[r2SCAN] monoclinic GeK2Na2O4 (space group C2/m, no. 12): formation enthalpy = -1.5 eV atom⁻¹
[SCAN+rVV10] cubic MgPdPtSn (space group F-43m, no. 216): formation enthalpy = -0.7 eV atom⁻¹
[rVV10] SrVP2O8 (space group C2/m) (remark: doubtful: it includes the strain energy of another functional's geometry): formation enthalpy = -2.6 eV atom⁻¹
[r2SCAN] orthorhombic strontium zinc oxide (space group Pnma, no. 62): formation enthalpy = -2.3 eV atom⁻¹
[PBEsol] orthorhombic Cs2NbO6Ta (space group Amm2, no. 38): formation enthalpy = -2.5 eV atom⁻¹
[HSE06] monoclinic Cu5Nb6Rh (space group C2/m, no. 12): formation enthalpy = 0.0 eV atom⁻¹
[TM] rhombohedral O8Sr3TaV (space group R3m, no. 160): formation enthalpy = -3.0 eV atom⁻¹
[r2SCAN] CsRbAg2Te2 (space group P-3m1): formation enthalpy = -0.8 eV atom⁻¹
[PET-OMat-S (machine-learned potential)] MoNi2Si2 (space group P4/mbm): formation enthalpy = -0.4 eV atom⁻¹
[r2SCAN] monoclinic AgAl3Cu2O6 (space group C2/m, no. 12): formation enthalpy = -2.3 eV atom⁻¹
[LAK] rhombohedral BiS5SbSn2 (space group R3m, no. 160) (remark: doubtful: it includes the strain energy of another functional's geometry): formation enthalpy = -0.3 eV atom⁻¹
[r2SCAN+rVV10] monoclinic Ga2In2Se5Te (space group Cm, no. 8) (remark: doubtful: it includes the strain energy of another functional's geometry): formation enthalpy = -0.6 eV atom⁻¹
[rev-vdW-DF2] AlHfZn4 (space group P6/mmm) (remark: doubtful: it includes the strain energy of another functional's geometry): formation enthalpy = -0.2 eV atom⁻¹
[r2SCAN] rhombohedral HgPb6STe6 (space group R3m, no. 160): formation enthalpy = -0.4 eV atom⁻¹
[PBEsol] orthorhombic FeGa (space group Cmcm, no. 63) (remark: not the ground state): formation enthalpy = 0.0 eV atom⁻¹
[RPA@r2SCAN] rhombohedral AgPSi (space group R3m, no. 160): formation enthalpy = 0.0 eV atom⁻¹